Calculated properties

## migration of the S atom deeper into Rh at its (110) surface, 1.6 S atoms/nm², from its most stable site on the surface to that up to 2.15 Å deep
rev-vdW-DF2 results
remark: not checked against measurements; the saddle leads to a state with a displaced host atom
attempt frequency ν0 (T = 300 °C): 9.5e+11 s⁻¹